Simulation summary

With TPSS, we obtain for Pb2Au4As3Sb (Cm) a calculated VBM–CBM gap of 0.00 eV. Calculations on GaIn3Te4 (Pm) with r2SCAN+rVV10 yield a calculated VBM–CBM gap of 0.57 eV. Calculations on a (010) film of CdAs (about 8 Å thick, with Bi for the outermost As) with DFT-PBEsol yield a calculated VBM–CBM gap of 0.27 eV. Calculations on the (010) surface of Pt2GeSi (Pmc21) (12.2 Å film) with DFT (LDA) yield a calculated VBM–CBM gap of 0.00 eV. With HSE06@PBE, we obtain for a (11-20) slab of Al2GaPAs2 (P3m1) (thickness t = 5.9 Å) a calculated VBM–CBM gap of 0.96 eV. Calculations on rutile HfO2 (P42/mnm) with revPBE yield a calculated VBM–CBM gap of 3.91 eV. In the lab, HfO2 (amorphous) shows a band gap of 5.7 eV (electron energy loss spectroscopy). Calculations on a (110) slab of GaP (thickness t = 11.7 Å) with PBE+D3 yield a calculated VBM–CBM gap of 1.18 eV. As measured, bulk GaP (F-43m) has a band gap of 2.26 eV (approximate). With DFT (r2SCAN), we obtain for a sheet of Ge4SSeTe2 (Pm) (1 layer) a calculated VBM–CBM gap of 0.91 eV. With DFT-PBE, we obtain for the (10-10) surface of wurtzite CuCl (P63mc) (13.2 Å film) (remark: doubtful: the cells may differ in a second way, such as a distortion that only some of them made, so their differences needn't come from the stated change) a calculated VBM–CBM gap of 1.10 eV. Experiment gives bulk CuCl (γ) a band gap of 3.4 eV (direct). Calculations on SiGeO4 (P63mc) with rSCAN yield a calculated VBM–CBM gap of 4.74 eV. Calculations on a sheet of alpha-MoCl3 (2L) with HSE06@PBE yield a calculated VBM–CBM gap of 1.65 eV. Calculations on Ga3InAl2Sb6 (P31m) with DFT-PBEsol yield a calculated VBM–CBM gap of 0.00 eV. Calculations on AlGa2N2Sb (Cm) with DFT (r2SCAN) yield a calculated VBM–CBM gap of 0.00 eV. With DFT-PBE, we obtain for a (110) film of FeCo (roughly 10 Å in thickness, outermost Fe sites occupied by Ga) a calculated VBM–CBM gap of 0.00 eV. With r2SCAN+D3(BJ), we obtain for a sheet of In4TeS3 a calculated VBM–CBM gap of 1.64 eV. With DFT (r2SCAN), we obtain for a sheet of Ge2SSe3 (remark: doubtful: so small a gap may close between the k-points) a calculated VBM–CBM gap of 0.07 eV.